Calculated properties

Si3As2O9 (I-43m), neutral O vacancy, O-rich
functional: r2SCAN meta-GGA
formation energy E_f: 2.6 eV

orthorhombic TlAgCd2Se2S2 (Fmm2), neutral Ag vacancy defect, Ag-rich
functional: r2SCAN meta-GGA
formation energy E_f: 1.2 eV